Calculated properties

formula, space group, theory, remark, ΔE_OOH* (RPBE) [eV]
Cu3TiSe4, P-43m, RPBE, relaxed again to a volume 11% larger than its try's, 3.66